- ZnTi<sub>3</sub>N<sub>2</sub> [P6<sub>3</sub>/mmc, hexagonal]: DFT (PBEsol) ρ(300 K) 41.2 μΩ cm
- CdGeN2 [Pna21]: r2SCAN+rVV10 bulk modulus B 167 GPa
- Sc<sub>5</sub>Rh<sub>4</sub>Si<sub>6</sub> [Immm, orthorhombic]: r2SCAN+rVV10 volume 16.2 A^3/atom
- MoIn<sub>4</sub> [Im-3m, cubic], compare: elements: DFT-LDA volume in the local-density approximation 24.43 A^3/atom, formation energy in the local density approximation 0.013 eV atom⁻¹